Computed values

Crystal; Symmetry; System; Theory; Remark; Result
Pd1 Rh2; I4/mmm; point defect Cu_Rh, 1 in every 18 substituted; r2SCAN+rVV10; -; electronic DOS in a window of about ±0.4 eV centered on the Fermi energy 1.517 states/eV per atom
Al2 Cu4 Hf1 Sr1; P-6m2; neutral point defect Hf_Cu (11-fold site), 32-atom supercell; r2SCAN; -; electronic DOS in a window of about ±0.4 eV centered on the Fermi energy 0.513 states/eV per atom
Al3 Ni4 Zn1; P4/mmm; -; r2SCAN; -; electronic DOS in a window of about ±0.4 eV centered on the Fermi energy 0.464 states/eV per atom
CaCu5-type NdPt5; -; -; PBEsol; doubtful; electronic DOS in a window of about ±0.4 eV centered on the Fermi energy 1.608 states/eV per atom
BaPt4Pd8; C2/m; neutral Pt-on-Pd antisite (14-fold site), 26-atom cell; r2SCAN; -; electronic DOS in a window of about ±0.4 eV centered on the Fermi energy 1.146 states/eV per atom
Au1 Nb3; Pm-3n; point defect Zr_Au, Zr doping level: 6.25%; MGGAC; -; electronic DOS in a window of about ±0.4 eV centered on the Fermi energy 1.099 states/eV per atom
Mo3 S7 Se1 Ti1; Pm; neutral point defect Vac_S (site 7 of 7), 24-atom supercell; r2SCAN+D3(BJ); -; electronic DOS in a window of about ±0.4 eV centered on the Fermi energy 0.366 states/eV per atom
Au2 B6 Ni10 Sr1; P1; well-separated dopants; r2SCAN; -; "electronic DOS in a window of about ±0.4 eV centered on the Fermi energy 0.439 states/eV per atom; pairwise interaction energy ΔE_int (positive = repulsive) 0.027 eV"
Al1 Ba3 O1; Pm-3m; -; r2SCAN-L; -; electronic DOS in a window of about ±0.4 eV centered on the Fermi energy 0.826 states/eV per atom
Al4 Sc1 Y5; P4/mmm; neutral point defect Vac_Sc, 40-atom supercell; r2SCAN; -; electronic DOS in a window of about ±0.4 eV centered on the Fermi energy 0.667 states/eV per atom
Mg1 S4 Sc1 Ti1; Imma; neutral point defect Vac_Mg, 28-atom supercell; HSE06; -; "electronic DOS in a window of about ±0.4 eV centered on the Fermi energy 0.012 states/eV per atom; net spin magnetization integrated over the cell 2 μ_B; maximum local spin moment 0.464 μ_B"
Mg2AuAg; P4/mmm; Cd substituting for Mg, 1 in 16; HSE12s; -; electronic DOS in a window of about ±0.4 eV centered on the Fermi energy 0.253 states/eV per atom